Computed values

Task: estimate the SevenNet-0 (machine-learned potential) result for La2Co3AgSi4 [C222].
Answer: average volume per atom 17 Å3/atom